First-principles data

Compound & System & Theory & Remark & Stiffened longitudinal acoustic velocity along c [km s⁻¹] \\
\hline
Na-In co-doped wurtzite ZnO with 25% Na and 25% In on the cation sites & stress-free, one quasi-random Zn24Na12In12O48 cell & r2SCAN+rVV10 & not checked against measurements & 5.06 \\